{"compound": "monoclinic AuPd3Zr4", "space_group": "Pm, monoclinic", "method": "r²SCAN", "elastic stiffness C44 [GPa]": 58.4, "elastic stiffness C55 [GPa]": 11.1, "elastic stiffness C66 [GPa]": 65.4, "elastic stiffness C15 [GPa]": -2.0, "elastic stiffness C25 [GPa]": 0.2, "elastic stiffness C35 [GPa]": -0.9}
{"compound": "monoclinic VZrO4", "space_group": "C2/m, monoclinic", "method": "r2SCAN+U", "elastic stiffness C46 [GPa]": -9.1}
{"compound": "monoclinic BiInMg2", "space_group": "P21/m, monoclinic", "method": "r2SCAN+rVV10", "elastic stiffness C11 [GPa]": 57.6, "elastic stiffness C12 [GPa]": 34.0, "elastic stiffness C13 [GPa]": 25.5, "elastic stiffness C22 [GPa]": 72.4, "elastic stiffness C23 [GPa]": 36.9, "elastic stiffness C33 [GPa]": 65.3}
{"compound": "monoclinic nickel ultraphosphate", "space_group": "P21/c, monoclinic", "method": "r2SCAN+U", "elastic stiffness C44 [GPa]": 30.0, "elastic stiffness C55 [GPa]": 40.5, "elastic stiffness C66 [GPa]": 30.8, "elastic stiffness C15 [GPa]": -12.3, "elastic stiffness C25 [GPa]": -4.2, "elastic stiffness C35 [GPa]": -29.5}